compound & case & method & remark & solution energy (against bulk P) [eV] \\
\hline
excess P atom in non-crystalline Ta$_{4}$N$_{5}$ & seeded in the largest open-volume sites and relaxed, site-averaged & RPBE on r2SCAN geometries & not checked against measurements; a learned potential made the glass & -0.10 \\